Relaxed structures from a DFT study of interstitial O at the threading screw (c-type) dislocation in AlN (P63mc)

They can include metastable forms and reference structures, such as a clean host or a free molecule. Learned potentials proposed many of the starting structures, and made any amorphous part.

The defect in the dipole's cell (Al336N336O), relaxed in r2SCAN:
673
Lattice="17.0646 -18.8737 2.4891 20.2065 18.8737 -2.4891 0 0 9.9566" pbc="T T T"
N 26.646 11.681 -1.414
N 17.37 11.68 -1.316
N 15.821 14.354 -1.288
N 20.459 11.691 -1.197
N 23.555 11.692 -1.23
N 18.907 14.405 -1.092
Al 14.228 9.893 -1.013
N 22.011 14.4 -1.044
Al 26.67 9.883 -0.869
Al 15.799 7.224 -0.815
Al 17.347 9.888 -0.756
Al 15.785 12.557 -0.812
N 20.457 17.102 -0.794
Al 25.107 7.199 -0.74
Al 23.559 9.889 -0.684
Al 25.12 12.578 -0.671
Al 18.897 7.191 -0.637
Al 22.003 7.19 -0.611
Al 20.451 9.887 -0.645
Al 18.897 12.585 -0.614
Al 22.008 12.582 -0.567
Al 17.344 4.505 -0.547
Al 20.447 4.497 -0.455
Al 23.557 4.494 -0.504
Al 17.333 15.272 -0.498
Al 20.454 15.273 -0.384
Al 18.897 1.809 -0.221
Al 22 1.804 -0.206
N 4.911 4.506 -0.108
Al 23.504 -0.895 0.133
Al 1.793 0.884 0.085
Al 4.896 0.884 0.09
Al 35.933 0.881 0.111
N 30.988 1.774 0.063
N 7.979 4.617 0.099
Al 14.115 -0.921 0.204
Al 32.726 0.877 0.202
N 9.332 2.078 0.176
N 32.818 4.51 0.178
Al 26.553 -0.974 0.322
Al 7.939 0.93 0.252
N 9.599 7.211 0.406
Al 15.767 -3.58 0.498
Al 25.069 -3.609 0.534
Al 6.453 3.597 0.482
N 11.068 -4.502 0.603
Al 29.601 -1.346 0.555
N 11.158 4.506 0.593
N 11.159 9.904 0.551
N 29.761 -4.522 0.686
Al 11.06 1.503 0.676
N 29.664 4.534 0.671
Al 12.666 -3.528 0.827
Al 7.979 6.352 0.81
N 12.709 7.208 0.767
Al 26.607 -6.337 0.896
Al 28.082 -3.733 0.939
Al 31.286 3.597 0.861
Al 9.446 3.775 0.886
N 28.177 7.206 0.884
N 14.258 9.907 0.888
N 31.382 -1.891 1.008
N 12.87 1.963 1.044
N 26.63 9.882 1.031
N 7.981 -4.487 1.058
N 26.576 4.548 1.138
N 14.28 4.555 1.104
N 15.815 7.212 1.086
N 17.361 9.899 1.143
N 15.811 12.607 1.083
Al 11.133 -6.285 1.181
N 9.565 -1.738 1.223
Al 11.118 6.308 1.172
N 25.065 7.208 1.155
N 23.537 9.9 1.216
N 25.093 12.596 1.232
Al 9.574 -8.988 1.32
Al 29.734 -6.291 1.288
N 4.905 -4.478 1.35
N 28.03 1.921 1.306
Al 29.775 6.308 1.289
N 18.899 7.182 1.262
N 21.988 7.185 1.29
Al 12.673 9.005 1.325
N 20.45 9.892 1.256
N 18.912 12.601 1.285
N 22.001 12.6 1.332
N 17.343 4.474 1.353
N 20.438 4.473 1.447
N 23.529 4.48 1.395
N 17.382 15.306 1.396
Al 9.567 -3.618 1.512
N 6.434 -1.776 1.53
Al 28.22 8.994 1.472
Al 14.222 11.702 1.485
N 20.466 15.298 1.515
Al 8.018 -6.3 1.554
Al 31.294 -3.598 1.6
N 34.384 -1.751 1.64
N 15.766 1.749 1.588
N 25.063 1.777 1.613
Al 12.702 3.683 1.565
Al 28.154 3.737 1.641
Al 14.234 6.346 1.583
Al 15.784 9.01 1.631
N 3.356 -1.773 1.671
N 18.877 1.768 1.68
N 21.981 1.77 1.696
Al 26.638 6.342 1.657
Al 25.097 8.997 1.727
Al 26.654 11.655 1.67
Al 29.52 1.022 1.843
Al 17.33 6.297 1.822
Al 18.891 8.988 1.809
Al 21.997 8.99 1.843
Al 17.341 11.688 1.758
Al 23.555 11.686 1.849
Al 15.784 14.391 1.752
Al 6.472 -3.61 1.918
Al 15.769 3.607 1.923
Al 20.439 6.292 1.923
Al 23.544 6.299 1.872
Al 20.449 11.683 1.88
N 17.296 -0.93 1.998
N 20.41 -0.924 1.991
N 23.496 -0.93 2.031
N 1.799 0.923 1.985
N 4.902 0.929 1.995
N 35.955 0.93 2.006
Al 25.09 3.616 1.985
Al 18.903 14.373 1.99
Al 22.012 14.374 2.034
Al 3.361 -3.603 2.079
N 14.091 -0.976 2.125
N 7.946 0.941 2.116
N 32.769 0.992 2.12
Al 18.879 3.6 2.085
Al 21.987 3.6 2.104
Al 7.887 -0.886 2.224
N 26.51 -0.922 2.175
Al 32.741 -0.944 2.243
Al 10.676 -0.719 2.202
N 29.314 -0.668 2.165
Al 14.133 0.947 2.195
N 18.861 -14.38 2.327
N 18.868 -3.612 2.265
N 21.98 -3.616 2.286
Al 4.898 -0.912 2.337
Al 17.312 0.91 2.344
Al 26.583 0.904 2.292
Al 20.479 17.063 2.278
N 15.731 -14.382 2.413
N 20.427 -6.299 2.443
N 15.75 -3.618 2.394
N 25.092 -3.624 2.437
Al 1.805 -0.911 2.375
Al 35.958 -0.911 2.363
Al 20.426 0.908 2.38
Al 23.527 0.905 2.376
N 10.972 0.998 2.434
N 6.473 3.621 2.387
N 17.312 -11.692 2.51
N 20.424 -11.682 2.484
N 18.872 -8.992 2.52
N 17.318 -6.3 2.494
N 23.543 -6.306 2.541
N 23.522 -11.645 2.607
N 15.767 -9.001 2.63
N 21.979 -8.981 2.555
N 14.199 -11.676 2.684
N 25.102 -8.99 2.739
N 14.208 -6.339 2.693
N 12.638 -3.681 2.733
Al 15.737 -1.768 2.733
Al 18.86 -1.783 2.673
Al 21.958 -1.787 2.694
Al 3.354 1.78 2.673
N 9.553 3.696 2.745
N 31.358 3.818 2.72
N 8.025 6.326 2.71
N 26.657 -6.305 2.792
N 28.206 -3.622 2.791
Al 25.03 -1.792 2.817
Al 6.435 1.785 2.776
Al 34.428 1.765 2.765
Al 17.309 -15.299 2.867
Al 20.418 -15.296 2.853
N 12.643 -8.991 2.885
Al 20.424 -4.482 2.919
Al 14.195 -15.302 3.025
Al 18.874 -12.6 3.029
N 11.072 -11.674 2.991
Al 17.326 -4.48 2.971
Al 23.529 -4.489 3.008
Al 9.493 1.851 3.048
Al 4.907 4.484 2.967
Al 15.771 -12.6 3.126
Al 21.97 -12.587 3.08
Al 17.333 -9.901 3.142
Al 20.427 -9.89 3.108
Al 18.88 -7.187 3.073
Al 21.976 -7.18 3.102
N 11.085 -6.302 3.081
Al 28.175 -1.734 3.078
N 11.159 6.278 3.073
Al 23.517 -9.867 3.226
N 9.533 -8.987 3.218
Al 15.792 -7.205 3.194
N 29.789 -6.241 3.189
Al 14.242 -4.538 3.179
Al 31.544 2.078 3.199
Al 7.976 4.524 3.23
Al 32.94 4.592 3.247
N 29.742 6.308 3.186
N 12.711 8.972 3.225
Al 14.232 -9.889 3.322
Al 25.08 -7.187 3.281
Al 26.635 -4.485 3.283
Al 12.727 -1.958 3.321
Al 12.672 -12.578 3.37
N 9.426 -3.724 3.382
N 28.192 8.991 3.372
N 14.271 11.67 3.382
Al 26.637 -9.869 3.479
Al 12.681 -7.2 3.478
N 7.958 -6.329 3.455
N 31.356 -3.429 3.548
N 29.748 1.7 3.494
N 12.671 3.524 3.463
N 28.066 3.795 3.51
N 14.25 6.273 3.477
Al 9.566 7.194 3.476
N 15.81 8.975 3.529
Al 11.125 -9.89 3.622
Al 28.195 -7.165 3.591
N 26.599 6.347 3.556
N 25.079 9 3.627
Al 11.124 9.889 3.628
N 26.638 11.67 3.571
N 15.873 14.336 3.64
Al 11.103 -4.512 3.668
Al 11.074 4.499 3.691
Al 29.796 4.501 3.74
N 17.349 6.267 3.721
N 18.91 8.969 3.708
N 21.998 8.983 3.745
N 17.383 11.663 3.654
Al 9.569 -7.205 3.839
Al 29.739 -4.423 3.764
N 6.433 -3.576 3.828
N 10.966 -1.372 3.801
N 15.787 3.563 3.814
N 20.445 6.27 3.823
N 23.532 6.281 3.775
N 20.463 11.687 3.781
N 23.552 11.698 3.75
N 25.067 3.594 3.889
Al 12.663 7.192 3.856
N 18.928 14.391 3.892
N 22.02 14.401 3.936
N 3.348 -3.574 3.979
N 18.887 3.572 3.984
N 21.983 3.573 4.004
Al 28.22 7.202 3.954
Al 14.226 9.883 3.968
N 7.909 -0.867 4.071
N 14.127 0.866 4.11
Al 26.663 9.877 4.114
Al 7.971 -4.594 4.175
Al 9.291 -2.055 4.205
N 4.891 -0.877 4.236
N 32.947 -0.836 4.172
N 17.312 0.877 4.238
N 26.665 0.956 4.185
Al 28.113 2.061 4.19
Al 14.198 4.489 4.159
Al 15.776 7.19 4.163
Al 25.084 7.225 4.245
Al 17.344 9.872 4.221
Al 15.808 12.543 4.15
N 20.495 17.104 4.182
N 1.818 -0.878 4.273
N 36.018 -0.869 4.255
N 20.435 0.881 4.28
N 23.548 0.883 4.278
Al 12.464 1.769 4.271
Al 26.596 4.603 4.258
Al 18.885 7.184 4.339
Al 20.447 9.884 4.334
Al 23.55 9.898 4.297
Al 25.12 12.582 4.309
Al 4.907 -4.503 4.429
Al 17.314 4.493 4.429
Al 21.991 7.194 4.369
Al 18.902 12.574 4.367
Al 22.008 12.585 4.413
Al 20.432 4.495 4.524
Al 23.535 4.505 4.475
Al 17.359 15.261 4.473
N 15.804 -1.823 4.629
N 18.888 -1.81 4.571
N 21.992 -1.81 4.594
Al 31.434 -1.782 4.623
N 3.389 1.81 4.574
Al 15.71 1.803 4.607
Al 20.467 15.273 4.593
Al 6.44 -1.808 4.667
N 25.096 -1.813 4.716
Al 34.461 -1.809 4.671
N 6.522 1.809 4.677
Al 18.866 1.806 4.749
Al 25.107 1.821 4.699
N 34.519 1.825 4.664
N 17.316 -15.263 4.767
N 20.427 -15.264 4.753
N 20.439 -4.5 4.82
Al 3.361 -1.81 4.755
Al 21.991 1.807 4.771
N 14.204 -15.251 4.923
N 18.878 -12.58 4.929
N 17.331 -4.506 4.87
N 23.557 -4.508 4.909
N 9.705 1.855 4.906
N 4.941 4.498 4.87
N 15.766 -12.572 5.026
N 21.986 -12.572 4.981
N 17.331 -9.896 5.042
N 20.436 -9.886 5.009
N 18.884 -7.196 4.973
N 21.993 -7.191 5.003
N 28.176 -1.946 4.953
O 30.295 -0.502 5.015
N 31.749 2.121 5.015
N 23.542 -9.878 5.125
N 15.791 -7.222 5.093
N 14.267 -4.613 5.075
Al 17.345 -0.882 5.071
Al 20.437 -0.884 5.07
Al 23.539 -0.883 5.116
Al 1.836 0.882 5.067
Al 4.942 0.88 5.08
Al 36.037 0.874 5.106
N 8.059 4.513 5.12
N 32.924 4.632 5.147
Al 17.317 -17.095 5.172
N 14.219 -9.862 5.22
N 25.106 -7.211 5.179
N 26.671 -4.55 5.173
N 12.913 -2.073 5.154
Al 26.7 -0.972 5.238
Al 14.306 -0.924 5.231
Al 8.133 0.923 5.182
Al 33.035 0.889 5.235
Al 30.214 1.187 5.171
N 12.676 -12.495 5.259
Al 18.889 -3.579 5.344
Al 18.877 -14.397 5.405
N 26.669 -9.889 5.377
N 12.651 -7.202 5.38
Al 21.991 -3.583 5.362
N 9.61 7.191 5.374
Al 15.783 -14.393 5.493
N 11.093 -9.879 5.522
N 28.237 -7.205 5.488
Al 20.435 -6.279 5.521
Al 15.793 -3.594 5.459
Al 25.099 -3.594 5.517
Al 6.48 3.579 5.477
N 11.154 9.873 5.527
Al 17.338 -11.696 5.588
Al 20.428 -11.689 5.562
Al 18.886 -8.987 5.597
Al 21.977 -8.978 5.636
Al 17.343 -6.284 5.568
Al 23.537 -6.285 5.621
N 11.09 -4.502 5.568
N 11.181 4.5 5.585
N 29.776 4.483 5.647
Al 23.514 -11.672 5.694
Al 15.804 -8.995 5.711
N 9.539 -7.199 5.74
N 29.838 -4.503 5.659
Al 11.184 -1.496 5.653
Al 14.255 -11.652 5.762
Al 25.08 -8.99 5.817
Al 14.271 -6.346 5.785
Al 9.582 3.528 5.808
Al 8.019 6.293 5.781
N 12.706 7.188 5.753
Al 26.635 -6.306 5.866
Al 12.8 -3.77 5.862
Al 28.187 -3.573 5.852
Al 31.472 3.712 5.911
N 28.196 7.189 5.854
N 14.261 9.878 5.866
Al 12.684 -8.989 5.962
N 9.376 -1.96 6.018
N 14.27 4.485 6.041
N 26.647 9.892 6.013
Al 11.135 -11.669 6.076
Al 11.131 -6.3 6.146
N 7.969 -4.551 6.079
N 15.812 7.186 6.059
N 25.095 7.184 6.145
N 17.371 9.872 6.12
N 15.844 12.539 6.052
N 12.688 1.738 6.208
N 26.668 4.469 6.156
Al 11.115 6.284 6.163
Al 29.796 6.29 6.236
N 18.906 7.174 6.241
N 20.457 9.887 6.235
N 23.55 9.895 6.197
N 25.107 12.604 6.208
Al 9.576 -8.99 6.297
Al 29.739 -6.287 6.256
N 4.907 -4.471 6.329
N 28.361 1.719 6.25
N 17.348 4.475 6.332
N 22.002 7.178 6.27
Al 12.673 8.985 6.304
N 18.918 12.591 6.268
N 22.01 12.599 6.312
N 20.452 4.469 6.425
N 23.562 4.462 6.378
Al 28.231 8.987 6.446
N 17.366 15.292 6.381
Al 9.546 -3.679 6.54
N 31.601 -1.917 6.523
N 15.819 1.775 6.511
Al 12.682 3.62 6.497
Al 14.23 6.3 6.537
Al 14.231 11.669 6.453
N 20.469 15.299 6.492
Al 8.013 -6.34 6.557
N 34.524 -1.773 6.573
N 6.485 -1.746 6.563
N 25.161 1.736 6.606
Al 28.283 3.62 6.593
Al 26.679 6.304 6.636
Al 15.786 8.987 6.604
Al 26.679 11.682 6.647
Al 31.357 -3.728 6.655
N 3.38 -1.767 6.657
N 18.901 1.77 6.651
N 22.016 1.765 6.674
Al 25.116 8.991 6.705
Al 17.358 11.654 6.74
Al 30.117 -0.786 6.791
Al 17.336 6.294 6.801
Al 18.9 8.977 6.788
Al 22.007 8.986 6.822
Al 23.569 11.687 6.826
Al 15.822 14.287 6.769
Al 6.479 -3.603 6.899
Al 15.778 3.61 6.9
Al 20.449 6.288 6.902
Al 23.561 6.287 6.852
Al 20.458 11.68 6.859
N 17.343 -0.929 6.976
N 20.444 -0.923 6.97
N 23.558 -0.933 7.013
N 1.815 0.925 6.97
N 4.944 0.932 6.976
N 35.956 0.927 7.016
N 29.675 1.159 6.987
Al 25.129 3.584 6.965
Al 18.905 14.372 6.963
Al 22.019 14.377 7.012
N 17.355 -17.06 7.074
Al 3.369 -3.598 7.063
N 14.3 -0.939 7.096
N 32.797 0.92 7.131
N 8.153 0.978 7.102
Al 18.89 3.601 7.06
Al 22.005 3.595 7.083
N 18.885 -3.611 7.245
N 26.724 -1.003 7.153
Al 8.116 -0.944 7.171
Al 11.575 0.719 7.186
Al 14.364 0.888 7.207
N 18.886 -14.375 7.306
N 21.995 -3.616 7.262
Al 4.938 -0.908 7.322
Al 33.029 -0.919 7.279
Al 26.707 0.848 7.266
Al 17.354 0.912 7.318
Al 20.478 17.063 7.265
N 15.777 -14.36 7.392
N 20.436 -6.3 7.422
N 15.774 -3.62 7.366
N 25.11 -3.634 7.415
N 11.273 -0.998 7.416
Al 1.831 -0.909 7.359
Al 36.018 -0.916 7.364
Al 20.451 0.909 7.357
Al 23.569 0.901 7.355
N 6.493 3.618 7.372
N 17.328 -11.683 7.489
N 20.438 -11.685 7.463
N 18.881 -8.992 7.498
N 21.989 -8.991 7.535
N 17.329 -6.301 7.47
N 23.548 -6.309 7.52
N 23.547 -11.68 7.59
N 15.779 -8.987 7.611
Al 3.374 1.782 7.649
N 14.232 -11.634 7.663
N 25.104 -9.006 7.714
N 14.225 -6.324 7.686
N 12.695 -3.696 7.721
Al 18.89 -1.782 7.655
Al 21.99 -1.787 7.67
Al 6.505 1.769 7.711
N 9.609 3.682 7.712
N 8.036 6.336 7.673
Al 17.338 -15.294 7.847
Al 20.44 -15.296 7.831
N 26.657 -6.343 7.759
N 28.231 -3.696 7.752
Al 15.811 -1.784 7.755
Al 25.098 -1.798 7.769
Al 34.372 1.77 7.778
N 31.301 3.649 7.808
N 12.649 -8.979 7.863
Al 17.34 -4.484 7.946
Al 20.436 -4.483 7.898
Al 4.916 4.478 7.949
Al 14.245 -15.284 7.982
Al 18.885 -12.598 8.009
N 11.095 -11.659 7.978
N 11.089 -6.277 8.047
Al 23.536 -4.49 7.987
Al 12.755 -1.85 8.026
Al 15.788 -12.586 8.105
Al 21.983 -12.597 8.062
Al 17.34 -9.896 8.123
Al 20.432 -9.893 8.088
Al 18.887 -7.187 8.052
Al 21.981 -7.186 8.08
Al 31.123 1.822 8.067
N 11.162 6.3 8.064
N 29.733 6.281 8.14
Al 23.526 -9.89 8.203
N 9.539 -8.972 8.198
Al 15.803 -7.197 8.183
N 29.774 -6.324 8.157
Al 14.272 -4.521 8.207
Al 26.629 -4.535 8.227
Al 28.144 -1.931 8.247
Al 8.004 4.538 8.159
N 12.712 8.985 8.203
Al 14.245 -9.865 8.305
Al 25.076 -7.206 8.255
Al 9.52 1.96 8.3
Al 32.899 4.5 8.251
N 28.196 8.98 8.346
Al 12.717 -12.522 8.361
N 9.578 -3.523 8.437
N 12.823 3.725 8.366
N 14.29 6.329 8.438
N 14.263 11.677 8.355
Al 26.633 -9.893 8.455
Al 12.685 -7.188 8.452
N 7.998 -6.273 8.452
N 31.39 -3.777 8.514
N 28.182 3.535 8.485
N 26.642 6.282 8.529
Al 9.566 7.199 8.46
N 15.819 8.996 8.505
Al 11.129 -9.877 8.603
Al 28.181 -7.207 8.571
N 29.87 -1.133 8.588
N 25.095 8.983 8.602
Al 11.122 9.888 8.608
Al 11.174 -4.496 8.666
Al 11.145 4.514 8.651
Al 29.782 4.516 8.746
N 17.361 6.279 8.703
N 23.547 6.268 8.75
N 18.913 8.977 8.689
N 22.004 8.98 8.722
Al 9.585 -7.189 8.83
Al 29.73 -4.549 8.752
N 6.462 -3.562 8.789
N 11.283 1.374 8.783
N 15.818 3.577 8.81
N 20.455 6.272 8.801
Al 12.679 7.208 8.823
N 25.094 3.555 8.858
Al 28.228 7.197 8.941
N 3.362 -3.573 8.961
N 18.906 3.573 8.959
N 21.999 3.57 8.981
Al 8.05 -4.487 9.132
Al 31.503 -1.997 9.099
N 8.123 -0.864 9.085
N 32.976 -0.857 9.126
N 26.675 0.84 9.15
N 14.342 0.869 9.055
Al 9.79 -1.764 9.241
N 4.94 -0.876 9.214
N 17.364 0.878 9.218
Al 12.959 2.057 9.189
Al 26.649 4.527 9.211
Al 14.279 4.596 9.157
N 1.823 -0.881 9.257
N 35.998 -0.884 9.261
N 20.449 0.879 9.256
N 23.55 0.871 9.25
Al 4.934 -4.493 9.404
N 3.347 1.81 9.548
Al 28.1 1.933 9.45
Al 6.541 -1.801 9.583
N 18.859 -1.811 9.554
N 21.965 -1.818 9.566
N 6.439 1.825 9.607
Al 15.813 1.81 9.648
N 17.316 -15.263 9.747
N 20.435 -15.263 9.731
Al 3.387 -1.807 9.727
N 15.725 -1.809 9.656
N 25.041 -1.84 9.659
Al 34.435 -1.815 9.703
Al 25.111 1.796 9.673
N 34.322 1.807 9.676
N 17.304 -4.5 9.849
N 20.422 -4.502 9.798
N 14.19 -15.267 9.888
N 18.875 -12.58 9.909
N 23.532 -4.517 9.887
N 12.545 -1.856 9.884
N 15.758 -12.579 10.006
N 21.988 -12.578 9.962
N 17.319 -9.891 10.023
N 20.43 -9.887 9.988
N 18.871 -7.194 9.953
N 21.982 -7.195 9.98
Al 20.416 -0.887 10.048
N 23.536 -9.883 10.1
N 15.763 -7.199 10.079
N 26.608 -4.61 10.125
N 14.188 -4.516 10.097
N 27.953 -2.09 10.058
Al 17.307 -0.88 10.06
Al 17.315 -17.092 10.157
N 14.205 -9.878 10.204
N 25.087 -7.229 10.155
N 12.653 -12.56 10.259
N 12.636 -7.197 10.35
Al 18.871 -3.58 10.323
Al 21.973 -3.586 10.342
Al 18.876 -14.398 10.383
N 26.665 -9.89 10.357
Al 15.766 -14.402 10.465
Al 20.426 -11.692 10.54
N 11.09 -9.888 10.501
N 28.222 -7.212 10.474
Al 20.425 -6.28 10.5
Al 17.328 -11.697 10.566
Al 18.878 -8.987 10.576
Al 21.972 -8.981 10.612
Al 17.329 -6.28 10.552
Al 23.525 -6.292 10.597
Al 14.236 -11.679 10.745
Al 23.517 -11.674 10.664
Al 15.786 -8.989 10.691
N 9.542 -7.194 10.726
Al 25.072 -8.999 10.795
Al 14.228 -6.295 10.758
Al 12.677 -8.986 10.941
Al 11.124 -11.683 11.049
N 17.288 -17.066 12.054
